Simulation summary

DFT (r2SCAN) run on CoNi₂Cu₃Zn₃Al₃ (Cmm2) finished: average distance between Co and its 8 nearest neighbours = 2.462 angstrom
PET-OMat-S (machine-learned potential) run on intermetallic TaPtTl (F-43m) finished: polycrystalline longitudinal elastic wave velocity v_l = 3.769 km/s, aggregate shear-wave velocity V_S = 1.868 km/s, elastic Debye temperature θ_D = 226.1 K
N12 run on Si₅C (Cm) finished: N(E) within ~0.4 eV of E_F = 0.114 states/eV per atom
DFT (r2SCAN) run on intermetallic HfNb₅ (Cmmm) (remark: without LO-TO splitting) finished: highest-frequency Γ mode without LO–TO splitting = 181 cm⁻¹
DFT (r2SCAN) run on silver cadmium aluminum telluride (AgCd₂AlTe₄) (I-42m), at p = 3 GPa finished: relative change in volume ΔV/V_0 = -5.834 %
DFT (r2SCAN) run on CaGeTe₂ (R-3m), at p = 3 GPa finished: lowest zone-center optical phonon frequency (negative if imaginary) = 69.31 cm⁻¹, mean electronic dielectric constant ε_∞ = 12.40, polarization-averaged long-wavelength refractive index = 3.522
PBEsol+DMFT run on intermetallic Fe₂NiSn (F-43m) finished: largest screened d-shell local moment in the paramagnetic phase = 2.522 Bohr magnetons, largest instantaneous d-electron local moment = 2.723 Bohr magnetons
LAK run on Al3N2As (I-4m2), on the lattice of Al3N2P finished: N(E) within ~0.2 eV of E_F = 0.040 states/eV per atom
DFT (r2SCAN) run on scheelite-type HfSiO4 (I41/a) finished: volumetric mass density = 7.712 g/cm3, mean nearest-neighbor separation = 1.730 angstrom, length of lattice vector a = 4.720 angstrom, cell parameter along the c axis = 10.46 angstrom, average distance from the Hf site to its 8 nearest neighbors = 2.194 angstrom; vs experiment: density 7.76 g/cm³ (scheelite type), a = 4.719, c = 10.433 Å (scheelite type)
DFT (LDA) run on cadmium metaborate (Cccm), +1.6% strain applied along the [100] axis finished: calculated E_g^dir = 2.952 eV
PET-MAD-S 1.6 (machine-learned potential) run on Mg₂Zn₂STe₃ (Pmm2), +1% strain applied along the [100] axis finished: V/N = 28.4 Å3/atom
PET-OMat-S (machine-learned potential) run on indium gallium antimonide (InGa₅Sb₆) (Pmm2) finished: E_f = -0.13 eV/atom
DFT (r2SCAN) run on intermetallic TiLi₂ (P6/mmm), at the lattice parameters of TiAg₂ finished: (ρλ)_ab = 16.67 10⁻¹⁶ Ω m², ρλ product along [001] = 10.93 10⁻¹⁶ Ω m²
hybrid DFT (HSE06) run on K2SeI4 (I4/mmm), +3.38% shear strain between [001] and [110] finished: calculated E_g^dir = 2.294 eV
SevenNet-0 (machine-learned potential) run on TiWRuAl3 (Amm2) finished: lowest zone-center optical phonon frequency (negative if imaginary) = 62.80 cm⁻¹
QSGW run on AlPS₂Se₂ (P1) finished: calculated bandgap energy = 3.60 eV